According to HSE06, monoclinic Ag5 Au1 Fr2 S4 (C2/m) (remark: doubtful: it includes the strain energy of another functional's geometry) has an energy of mixing from FrAg3S2 and FrAu3S2 in the P-3m1 structure of -5.705 meV/atom.
At the r2SCAN level, Fr2AgAu5S4 (P-1) (remark: doubtful: the cell and its end members may not have kept one structure) shows an energy of mixing from FrAg3S2 and FrAu3S2 in the P-3m1 structure of -5.430 meV/atom.